crystal & symmetry & system & theory & remark & result \\
\hline
a regular Si-Si bond with added 2 H near the interface of Si4O5N2 on Si(001) & - & 0.1 Å into the amorphous Si4O5N2 from interface 2 & r2SCAN meta-GGA & one site in one model; a lower state of another sort isn't counted; not checked against measurements & binding energy (positive if bound) relative to 2 separate atoms of interstitial H 5.5 Å into the Si (Fermi level at the VBM of Si) 1.29 eV; binding energy (positive if bound) relative to 2 separate atoms of interstitial H 5.5 Å into the Si (Fermi level at mid-gap of Si) 2.05 eV; binding energy (positive if bound) relative to 2 separate atoms of interstitial H 5.5 Å into the Si (Fermi level at the CBM of Si) 2.19 eV \\
w-aluminium nitride & - & nearest-neighbor N$_\text{i}$–N$_\text{i}$ pair, charge +1, C1 symmetry, local vibrational mode: the 3rd highest of 3, shared by the defect's N and N & r2SCAN meta-GGA & - & Δω$_{harm}$ (¹⁴N → ¹⁵N at both defect N sites) -22.9 1/cm; Δω$_{harm}$ (¹⁴N → ¹⁵N, one N at 1.40 Å from the defect N) -12.5 1/cm \\
cubic indium sesquioxide & - & Y$_\text{In}$ center, at the In site with 6 O neighbors (average distance 2.19 Å), spin moment 1 μB in the +1 charge state and 0 μB in the 0 charge state & DD-r²SCAN & such barriers missed their lab check, and real ones can be far lower & classical electron trapping barrier from configuration-coordinate potential energy curves, defect charge +1 before capture 0.40 eV \\
CoSi$_2$ (cobalt disilicide) & Fm$\bar{3}$m, cubic & fluorite structure, (110)[001] shear, other stress components relaxed & r2SCAN meta-GGA & not checked against measurements; approximate; only a few wavevectors were tested & Cauchy stress at the first lattice instability (soft-phonon type) 8.67 GPa; γ$_{eng}$ at first instability 11.2 % \\
hydroxylated m-HfO$_2$($\bar{1}$11) (2.3 terminal OH and 2.3 μ-OH per nm²) & - & band of the bend of CH bonded to two C and Ru (mixed with the C-C stretch of CH bonded to two C and Ru; the highest in wavenumber of 6 such; 2 modes per cell) at the reacting site after the step O-H* + RuCp2 → O-Ru(C5H5)* + CpH, 1.3 nm² surface cell & DFT (PBEsol) & such values missed their lab check in r2SCAN+rVV10; the product may have lower forms & intensity-weighted centroid of the harmonic frequencies 1393 1/cm \\
α-quartz SiO$_2$(0001) with 9.7 F per nm², after adsorption of 4.2 HF per nm² & - & 1.44 nm² supercell & HSE06//r²SCAN+rVV10 & a rebuilt layer, which a real surface needn't reach & HOMO level of the slab's upper half relative to vacuum -10.48 eV; lowest unoccupied eigenvalue of the upper half of the slab, aligned to the vacuum level -1.96 eV \\
h-BN & P63/mmc & N on B's site, at the measured lattice, charge -1, spin 1/2, about Cs symmetry, nucleus: N with 2 N at 1.42 Å, part of the defect and with the most spin & PBEsol on HSE06 geometries & a lower, rearranged state exists & ¹⁴N Fermi contact hyperfine constant 35.6 MHz; ¹⁴N dipolar HFCC A$_{dip}$ (A∥ = A$_{iso}$ + 2A_dip) 30.9 MHz; quadrupolar coupling constant C$_Q$ for nitrogen-14 4.67 MHz; atomic spin population (Voronoi partitioning) 0.516 electrons \\
Mo (molybdenum) & Im$\bar{3}$m, cubic & random distribution of Ta on the Mo sublattice, defect-to-lattice-site ratio 12.0:100, frozen ions, orientationally averaged & LDA + Kubo-Greenwood on PBEsol geometries & the extrapolation to zero broadening is over 20% unsure; spin-orbit coupling, which is left out, would probably raise it & ρ$_{res}$ 4.0 uOhm cm; ρ$_{res}$/c (c = defect concentration) 0.33 μΩ cm per % of sites \\
amorphous indium gallium oxide with an atomic In:Ga ratio of 1:5 & - & O atom (bonded to 1 In and 2 Ga at 1.82 to 2.08 Å) (the lower in coupling of 2 such), quenched structure 5, no defects & HSE06 on r²SCAN geometries & such values missed their lab check; a learned potential made the glass & ¹⁷O C_Q 3.39 MHz \\
ZrSiO4 & I41/amd & N on O's site next to N on O's site, charge -1, spin 1/2, about C1 symmetry, nucleus: Zr with 7 O at 2.13 to 2.30 Å and 1 N at 2.16 Å, 2.16 Å from the atom with the most spin & PBEsol on HSE06 geometries & this charge is never the stable one; the sign means little, as η is near 1 & C$_Q$(⁹¹Zr) -30.4 MHz \\
aqueous conversion of [Ce(C3H3O4)(H2O)7]³⁺ (tricapped trigonal prismatic, singlet, ligand bound by 2 carboxyl O, protonated at carboxyl O) to [Ce(C3H4O4)(OH)(H2O)6]³⁺ (square antiprismatic, singlet, ligand bound by 1 carboxyl O, protonated at carboxyl O ×2) & - & balanced by liquid water; ligand, in any protonation state: malonate & PBE0-D3(BJ)/SMD//B3LYP-D4 with no outer waters & not checked against measurements & standard-state Gibbs free energy change (25 °C) 0.0 kJ/mol \\
amorphous indium zinc oxide with an atomic In:Zn ratio of 1:3 & - & O atom (bonded to 1 In and 3 Zn; 3.55 Å from the defect) at an O vacancy (charge +2; the missing O was bonded to 1 In and 3 Zn; nearest metals Zn at 2.1 Å, Zn at 2.1 Å, In at 2.5 Å, Zn at 2.8 Å and In at 3.3 Å) & r2SCAN meta-GGA & such values missed their lab check; a learned potential made the glass & ¹⁷O C_Q -1.09 MHz; asymmetry parameter of the nuclear quadrupole interaction 0.82 \\